First-principles data

- V2W2O11 in C2/m: r2SCAN+U+rVV10 V/N 13 Å3/atom
- LiTiTa3N5 in C2: r2SCAN V/N 10 Å3/atom